Computed values

Within TPSS, Mg2In [P-62m] (remark: doubtful) is found to have a density of states within about 0.2 eV of the Fermi level of 0.342 states/eV per atom.
Sc4Y [I4/mmm] was studied in DFT-PBEsol, where its density of states within about 0.2 eV of the Fermi level equals 1.802 states/eV per atom, its shear modulus (Hill average) equals 24.05 GPa, its Young's modulus (Hill average) equals 62.34 GPa, its elastic constant C11 equals 90.48 GPa, its elastic constant C12 equals 19.20 GPa and its elastic constant C13 equals 43.04 GPa.